compound	space group	system	theory	remark	formation energy E_f [eV]
GaAlP2	Cm	neutral Al-on-Ga antisite (site 2 of 2), 32-atom cell, from the pure elements	MS2	doubtful: it includes the strain energy of another functional's geometry	-0.7
orthorhombic MgSiN2	Pna21	neutral Si interstitial, 32-atom cell, from the pure elements	DFT-r2SCAN	-	8.7
Al3InSb4	P-43m	neutral H interstitial, 32-atom cell, from the pure elements	MACE-MPA-0 (machine-learned potential)	-	0.9
InAl3O6	R3	neutral In vacancy, 40-atom cell, from the pure elements	DFT-PBEsol	doubtful: it includes the strain energy of another functional's geometry	7.9